HSE06 ΔSCF on r²SCAN+rVV10 geometries predicts that an N atom (in C10H31N5Ta; bonded to 2 C and Ta; one of 4 alike) of reacted Ta(NMe2)5 (turned into C10H31N5Ta (with H from the slab, on O)) on (101)-oriented α-cristobalite SiO2 with a single-silanol surface concentration of 4.9 × 10¹⁴ cm⁻² (coverage 0.61 per nm²) (remark: not checked against measurements; other products may be lower) has a core-level N 1s binding-energy shift (relative to N bonded to 2 C and Ta in gaseous Ta(NMe2)5, the mean over its unlike such atoms) of 0.36 eV.

r²SCAN ΔSCF predicts that an Os dopant on a Si site in β-Si3N4 (charge 0, atom: N with 2 Si at 1.71 to 1.73 Å and 1 Os at 1.86 Å, 1.9 Å from the defect) (remark: such values missed their lab check) has a N 1s core-level shift relative to the same site in the perfect crystal of 0.20 eV, a N 1s core-level shift with respect to the site-averaged pristine bulk value of -0.11 eV, an initial-state term of ΔEB(N 1s) (defective minus perfect crystal, same site) of 0.79 eV and a core-hole screening component of the nitrogen 1s XPS chemical shift vs. the same crystallographic site in the defect-free crystal of -0.59 eV.